First-principles data

compound	case	theory	remark	result
a-InGaZnO₄ cooled at a rate of 3 × 10¹² K/s	O atom (bonded to 1 In, 1 Ga and 1 Zn; 3.20 Å from the defect) at interstitial H (charge -1; as a hydroxyl; nearest metals In at 2.3 Å, Ga at 2.5 Å, In at 2.5 Å, Ga at 2.8 Å and Zn at 3.0 Å)	HSE06 on r2SCAN geometries	such values missed their lab check; a learned potential made the glass; metals trap two of the electrons, and in HSE06 such forms are almost never as stable as charge +1	¹⁷O C_Q 5.80 MHz
indium gallium oxide (amorphous, 3 In per 1 Ga)	O atom (bonded to 2 In and 1 Ga at 1.83 to 2.17 Å) (the lower in coupling of 2 such), melt-quench model no. 2, without defects	HSE06 on r2SCAN geometries	such values missed their lab check; a learned potential made the glass	¹⁷O C_Q 4.87 MHz
a-In–Ga–Zn–O with cation ratio In:Ga:Zn = 2:1:1	O atom (bonded to 1 In and 2 Zn; 3.70 Å from the defect) at an O vacancy holding one H (charge +1; as H on metal; the missing O was bonded to 3 In and 1 Zn; nearest metals In at 1.9 Å, In at 2.5 Å, Zn at 2.6 Å, In at 2.7 Å and In at 3.3 Å)	LAK on r2SCAN geometries	such values missed their lab check; a learned potential made the glass; includes a lasting rearrangement of the glass	¹⁷O C_Q 3.76 MHz
a-In–Ga–Zn–O with cation ratio In:Ga:Zn = 1:4:1	O atom (bonded to 2 In and 2 Zn; to 2 In and 1 Zn without the defect; 2.79 Å from the defect) at interstitial H (charge -1; as H on metal; nearest metals Ga at 1.6 Å, Zn at 2.5 Å, Ga at 2.7 Å, In at 2.9 Å and In at 3.3 Å)	HSE06 on r2SCAN geometries	such values missed their lab check; a learned potential made the glass; usually not the lowest form at this charge; the sign means little, as η is near 1	¹⁷O C_Q -3.83 MHz
a-In–Ga–Zn–O with cation ratio In:Ga:Zn = 5:1:3	O atom (bonded to 3 In and 1 Zn; 3.12 Å from the defect) (the lower in coupling of 2 such) at an O vacancy holding one H (charge +1; as H on metal; the missing O was bonded to 3 In and 1 Zn; nearest metals In at 2.0 Å, In at 2.4 Å, In at 2.5 Å, Zn at 2.9 Å and In at 3.4 Å)	r2SCAN meta-GGA	such values missed their lab check; a learned potential made the glass; the structure isn't a minimum in HSE06	¹⁷O C_Q -2.67 MHz; asymmetry parameter η of the electric field gradient tensor 0.61
amorphous In-Ga-Zn oxide (In:Ga:Zn = 3:1:1)	O atom (bonded to 3 In and 1 Zn; 3.48 Å from the defect) at interstitial H (charge -1; as H on metal; nearest metals In at 1.8 Å, Ga at 1.8 Å, In at 3.1 Å, Ga at 3.1 Å and In at 3.4 Å)	LAK on r2SCAN geometries	such values missed their lab check; a learned potential made the glass; usually not the lowest form at this charge	¹⁷O C_Q -2.15 MHz
a-In–Ga–Zn–O with cation ratio In:Ga:Zn = 4:2:3	O atom (bonded to 2 In and 1 Ga; 2.89 Å from the defect) at interstitial H (charge +1; as a hydroxyl; nearest metals Zn at 2.4 Å, In at 2.5 Å, Zn at 2.5 Å, In at 2.6 Å and In at 2.6 Å)	r2SCAN meta-GGA	such values missed their lab check; a learned potential made the glass	¹⁷O C_Q 5.01 MHz; asymmetry parameter η of the electric field gradient tensor 0.13
a-In–Ga–Zn–O with cation ratio In:Ga:Zn = 1:3:2	O atom (bonded to 2 Ga and 1 Zn; 2.87 Å from the defect) at interstitial H (charge -1; as a hydroxyl; nearest metals Ga at 2.4 Å, Zn at 2.5 Å, Zn at 2.5 Å, Zn at 2.7 Å and Ga at 2.7 Å)	HSE06 on r2SCAN geometries	such values missed their lab check; a learned potential made the glass; metals trap two of the electrons, and in HSE06 such forms are almost never as stable as charge +1; includes a lasting rearrangement of the glass	¹⁷O C_Q 4.95 MHz
amorphous In-Ga-Zn oxide (In:Ga:Zn = 2:2:1)	O atom (bonded to 2 In, 1 Ga and 1 Zn at 1.88 to 2.25 Å), defect-free, quenched sample 2	LAK on r2SCAN geometries	such values missed their lab check; a learned potential made the glass	¹⁷O C_Q 1.61 MHz
indium zinc oxide (amorphous, 1 In per 5 Zn)	O atom (bonded to 1 In and 3 Zn; 3.89 Å from the defect) at interstitial H (charge -1; as a hydroxyl; nearest metals Zn at 2.4 Å, Zn at 2.4 Å, Zn at 2.6 Å, Zn at 2.8 Å and Zn at 2.9 Å)	r2SCAN meta-GGA	such values missed their lab check; a learned potential made the glass; it may ionize in a larger cell; metals trap two of the electrons, and in HSE06 such forms are almost never as stable as charge +1; includes a lasting rearrangement of the glass	¹⁷O C_Q 5.57 MHz; asymmetry parameter η of the electric field gradient tensor 0.12
a-In–Ga–Zn–O with cation ratio In:Ga:Zn = 10:1:1	O atom (bonded to 2 In, 1 Ga and 1 Zn at 1.89 to 2.26 Å), melt-quench model no. 2, without defects	HSE06 on r2SCAN geometries	such values missed their lab check; a learned potential made the glass	¹⁷O C_Q 2.34 MHz
a-Ga₂O₃	O atom (bonded to 3 Ga; 3.21 Å from the defect) at interstitial H (charge -1; as a hydroxyl; nearest metals Ga at 2.5 Å, Ga at 2.5 Å, Ga at 2.8 Å, Ga at 3.0 Å and Ga at 3.0 Å)	LAK on r2SCAN geometries	such values missed their lab check; a learned potential made the glass; metals trap two of the electrons, and in HSE06 such forms are almost never as stable as charge +1; includes a lasting rearrangement of the glass	¹⁷O C_Q 6.17 MHz